Computed values

Formula	Symmetry	Theory	Lattice constant a [Å]	Lattice constant c [Å]	experiment
hexagonal YAlO3	P6_3/mmc, hexagonal	r²SCAN+D4	3.447	11.349	a = 3.678, c = 10.52 Å (hexagonal)